Simulation summary

crystal & system & theory & result \\
\hline
fourth transition state in the aqueous cleavage of the Si-O bond of SiF3-OAl(OH)3⁻ (a cluster model of a silicate of Al) by H3PO4 & 3 further explicit waters, etchant at 1 mol/L, associative path; at this point: H transfer & ωB97M-V/SMD//B3LYP-D4 & WBI(Si–O_leaving) 0.40; intrinsic atomic orbital (IAO) charge on the Si center 1.96 e; IAO charge on the leaving O -0.86 e \\
SiH$_2$(GeH$_3$)–OH in aqueous solution & before any attack on the bond shown by the dash & ωB97M-V/SMD//B3LYP-D4 & WBI(Si–O_leaving) 0.75; intrinsic atomic orbital (IAO) charge on the Si center 0.92 e; IAO charge on the leaving O -0.91 e; HOMO energy -9.682 eV; LUMO eigenvalue (state may have diffuse character) 0.951 eV \\